Computed values

Calculations on BBe4Cl3F8 (Amm2) with DFT-r2SCAN yield a ΔH_f of -2.88 eV atom⁻¹.
Calculations on N4Pb3W (I-43m) with DFT-HSE06 yield a ΔH_f of 0.46 eV atom⁻¹.
Measurements on RuSi2 (phase not stated) find a formation enthalpy of -16 kcal/mol (298 K). Calculations on RuSi2 (C2/m) with DFT-r2SCAN yield a ΔH_f of -0.49 eV atom⁻¹.
With DFT-HSE06, we obtain for CuZnAl2Si3BN8 (P-4) a ΔH_f of -0.99 eV atom⁻¹.
With r2SCANh, we obtain for orthorhombic LaInO3 (Pnma) a ΔH_f of -2.82 eV atom⁻¹.
Calculations on B9Mg2V4 (P-3m1) with DFT-r2SCAN yield a ΔH_f of -0.62 eV atom⁻¹.
Calculations on AgHf2Te4 (Pm) with r2SCAN+rVV10 yield a ΔH_f of -0.69 eV atom⁻¹.
With HSEsol, we obtain for HgMg24O32Zn7 (P-42m) a ΔH_f of -2.48 eV atom⁻¹.
Calculations on Mg30Zn8ZrO40 (P3) with DFT-r2SCAN yield a ΔH_f of -2.64 eV atom⁻¹.
With r2SCAN+rVV10, we obtain for As6Bi16GdScTe18 (P1) a ΔH_f of -0.27 eV atom⁻¹.
Calculations on OsTeS (Pbca) with r2SCAN+rVV10 yield a ΔH_f of -0.26 eV atom⁻¹.
With HSE06+D3, we obtain for Mg5SSe3Te (Cm) a ΔH_f of -1.41 eV atom⁻¹.